Simulation summary

At the r2SCAN meta-GGA level, a Cu3OsMg2(01-12) slab (No. 166) shows a work function of 4.13 eV.

According to r2SCAN+rVV10, a Pb3NaTe4(201) slab (No. 65) has a work function of 5.11 eV.

According to r2SCAN meta-GGA, the (100) surface of ScTiN2 (I41/amd) has a work function of 2.36 eV.

At the r2SCAN meta-GGA level, a GaTaIr2(103) slab (No. 123) shows a work function of 4.84 eV.

At the r2SCAN meta-GGA level, a Ga2NiSc(021) slab (No. 63) (non-spin-polarized) shows a work function of 3.93 eV.

At the r2SCAN meta-GGA level, a Ga2Ti(118) slab (No. 141) shows a work function of 4.31 eV.

At the r2SCAN meta-GGA level, a Sn3ZnZr5(10-10) slab (No. 193) shows a work function of 4.36 eV.

According to DFT (PBEsol), a CoZrSc2(031) slab (No. 62) (non-spin-polarized) has a work function of 3.69 eV.

According to r2SCAN meta-GGA, a W3Nb2Ta4(01-11) slab (No. 164) has a work function of 3.70 eV.

According to r2SCAN meta-GGA, a Zn2Y3Li(11-20) slab (No. 164) has a work function of 3.44 eV.

At the r2SCAN meta-GGA level, an Au4Sc(110) slab (No. 87) shows a work function of 4.79 eV.

According to r2SCAN meta-GGA, the (110) surface of DyTl3 (Pm-3m) has a work function of 3.82 eV.

According to r2SCAN meta-GGA, a Ga3Cu5La2(130) slab (No. 72) has a work function of 3.58 eV.

At the r2SCAN+rVV10 level, a La3N2(10-12) slab (No. 164) shows a work function of 2.64 eV.

According to r2SCAN+rVV10, an Al4Ca(103) slab (No. 139) has a work function of 4.24 eV.

At the r2SCAN meta-GGA level, a Nb5Ta4Ti2(011) slab (No. 2) shows a work function of 4.22 eV.

At the r2SCAN meta-GGA level, a Ru3Ta(0001) slab (No. 194) shows a work function of 4.54 eV.

According to r2SCAN+rVV10, a W2Sc5C7(041) slab (No. 65) has a work function of 3.60 eV.

At the r2SCAN meta-GGA level, the (10-10) surface of Mg3Rh2Cd3 (P-62m) shows a work function of 3.46 eV.

At the r2SCAN meta-GGA level, a Ti2Si(312) slab (No. 140) shows a work function of 3.90 eV.

At the DFT-LDA level, the (001) surface of Nb3S2 (I4/mmm) shows a work function of 4.32 eV.

At the r2SCAN+rVV10 level, a CaBaSb3(310) slab (No. 52) shows a work function of 3.53 eV.

According to r2SCAN+rVV10, a Tl5Mg7(312) slab (No. 65) has a work function of 3.83 eV.

According to r2SCAN meta-GGA, the (130) surface of ZrSi2 (Cmcm) has a work function of 4.22 eV. In the lab, ZrSi2 (Cmcm) shows a work function of 3.95 eV.

According to DFT-LDA, the (11-2) surface of ScHf5N4 (C2/m) has a work function of 3.44 eV.

At the r2SCAN meta-GGA level, a GaIr2Y2(101) slab (No. 15) shows a work function of 3.63 eV.

According to r2SCAN meta-GGA, a Cd2Ag3Ba(20-21) slab (No. 191) has a work function of 3.17 eV.

According to r2SCAN meta-GGA, a CsCl-type NiMn(111) slab has a work function of 4.01 eV.

At the RPBE level, a m-Ni4B3(11-1) slab (non-spin-polarized) shows a work function of 4.61 eV.

According to r2SCAN meta-GGA, a Chevrel phase Mo6InSe8(10-11) slab has a work function of 4.88 eV.

According to r2SCAN meta-GGA, an Ir4MnV3(221) slab (No. 65) has a work function of 4.71 eV.

At the r2SCAN meta-GGA level, the (11-20) surface of FeCo4Ga (P3m1) shows a work function of 4.87 eV.